DFT results

| crystal | space group | case | method | remark | theoretical E$_{g}$ (direct) [eV] | expt. |
|---|---|---|---|---|---|---|
| ordered CdS$_{0.5}$Te$_{0.5}$ | Pmn2$_{1}$, #31 | at a pressure of 1.5 GPa | hybrid DFT (HSE06) | - | 1.289 | - |
| Cs$_{2}$Li$_{4}$Br$_{5}$Cl | I-42m, #121 | - | hybrid DFT (HSE06) | - | 5.824 | - |
| aluminium oxide | R3m, #160 | +2.4% equibiaxial strain in (10-10) | rMS-RPBEl | - | 4.297 | unstrained Al2O3 (sapphire, R-3c): band gap = 9.0 eV (300 K) |
| CuAlSnTe$_{4}$ | I-4, #82 | - | TASK | - | 1.133 | - |
| Ba$_{2}$CdGa$_{2}$O$_{6}$ | C2/m, #12 | - | DFT (r2SCAN) | - | 2.289 | - |
| GaSb4As5 | Cm | - | DFT (r2SCAN) | - | 1.252 | - |
| ordered Na$_{0.5}$Li$_{1.5}$BeS$_{2}$ | Cm, #8 | at a pressure of 4 GPa | DFT (LDA) | - | 3.985 | - |
| LaAgCdP2 | P3m1 | - | SCAN+rVV10 | - | 1.239 | - |
| NaBe$_{4}$P$_{3}$ | R-3m, #166 | - | r2SCANh | - | 2.912 | - |
| KLaO$_{2}$ | P6$_{3}$/mmc, #194 | - | MVS | - | 4.523 | - |
| YSc$_{2}$GaN$_{4}$ | Pm, #6 | cell parameters taken from YIn$_{2}$GaN$_{4}$ | GW (G0W0@PBEsol) | - | 3.344 | - |
| In2GaAlO6 | P-6m2 | +0.8% biaxial strain in the (0001) plane | PBE0 | - | 4.469 | - |
| Rb$_{2}$HgSe | Fm-3m, #225 | - | GW (G0W0@HSE06) | - | 3.050 | - |
| Sn$_{2}$SiS$_{2}$Se$_{4}$ | P3m1, #156 | at a pressure of 1 GPa | DFT (LDA) | doubtful: the gap is so narrow that the bands may be crossed or inverted | 0.626 | - |
| YCd$_{2}$PO$_{6}$ | R-3, #148 | - | TASK | - | 3.527 | - |
| tetragonal GaAsS4 | #82 | pressurized to 4.5 GPa | hybrid DFT (HSE06) | - | 3.045 | - |